Computed values

Task: estimate the r²SCAN+rVV10 result for delta-GaSe [P63mc] (at 600 K).
Answer: phonon frequency below which 50% of the heat is carried 53 cm⁻¹ and phonon frequency below which 90% of the heat is carried 102 cm⁻¹

Task: estimate the r²SCAN+U result for Mn₇SiO₁₂ [I4₁/acd] (for T = 600 K).
Answer: phonon frequency below which 50% of the heat is carried 53 cm⁻¹ and phonon frequency below which 90% of the heat is carried 213 cm⁻¹

Q: What does r²SCAN+rVV10 give for GaScBa₂S₅ [Cmc2₁] (for T = 600 K)?
A: The phonon frequency below which 50% of the heat is carried is 42 cm⁻¹ and the phonon frequency below which 90% of the heat is carried is 138 cm⁻¹.

Q: What does r2SCAN give for ZnY₂S₄ [Pnma] (for T = 600 K)?
A: The phonon frequency below which 50% of the heat is carried is 39 cm⁻¹ and the phonon frequency below which 90% of the heat is carried is 108 cm⁻¹.

Task: estimate the r2SCAN result for bismuth scandate (BiScO₃) [R3c] (for T = 300 K).
Answer: phonon frequency below which 50% of the heat is carried 45 cm⁻¹ and phonon frequency below which 90% of the heat is carried 209 cm⁻¹

Task: estimate the r2SCAN result for La2Cu2O5 [P42/m] (at 300 K).
Answer: phonon frequency below which 50% of the heat is carried 53 cm⁻¹ and phonon frequency below which 90% of the heat is carried 198 cm⁻¹

Q: What does r²SCAN+rVV10 give for Te₄O₉ [R-3] (for T = 300 K)?
A: The phonon frequency below which 50% of the heat is carried is 40 cm⁻¹ and the phonon frequency below which 90% of the heat is carried is 124 cm⁻¹.

Q: What does r²SCAN+rVV10 give for Ba₆Te₃SeS₂ [C2/m] (for T = 600 K)?
A: The phonon frequency below which 50% of the heat is carried is 37 cm⁻¹ and the phonon frequency below which 90% of the heat is carried is 79 cm⁻¹.

Q: What does r2SCAN give for Ag2GaBO4 [I-4] (at 300 K)?
A: The phonon frequency below which 50% of the heat is carried is 54 cm⁻¹ and the phonon frequency below which 90% of the heat is carried is 188 cm⁻¹.

Task: estimate the r²SCAN+rVV10 result for Ca₅SrSe₆ [C2/m] (for T = 300 K).
Answer: phonon frequency below which 50% of the heat is carried 60 cm⁻¹ and phonon frequency below which 90% of the heat is carried 126 cm⁻¹

Task: estimate the r2SCAN result for melilite-type Be₂Er₂GeO₇ (for T = 300 K).
Answer: phonon frequency below which 50% of the heat is carried 50 cm⁻¹ and phonon frequency below which 90% of the heat is carried 176 cm⁻¹

Q: What does r2SCAN give for hafnium disulphide (HfS₂) [P2₁/m] (for T = 600 K)?
A: The phonon frequency below which 50% of the heat is carried is 58 cm⁻¹ and the phonon frequency below which 90% of the heat is carried is 119 cm⁻¹.

Task: estimate the r2SCAN result for RbPtS₂O₈ [P-1] (for T = 300 K).
Answer: phonon frequency below which 50% of the heat is carried 47 cm⁻¹ and phonon frequency below which 90% of the heat is carried 386 cm⁻¹

Q: What does r2SCAN give for AgGe2As3 [Cc] (at 300 K)?
A: The phonon frequency below which 50% of the heat is carried is 29 cm⁻¹ and the phonon frequency below which 90% of the heat is carried is 95 cm⁻¹.

Task: estimate the r²SCAN+rVV10 result for AlCdCuTe₃ [Cm] (for T = 300 K).
Answer: phonon frequency below which 50% of the heat is carried 26 cm⁻¹ and phonon frequency below which 90% of the heat is carried 76 cm⁻¹

Q: What does r2SCAN give for CrFeSr₂AsO₃ [P4/nmm] (for T = 300 K)?
A: The phonon frequency below which 50% of the heat is carried is 60 cm⁻¹ and the phonon frequency below which 90% of the heat is carried is 215 cm⁻¹.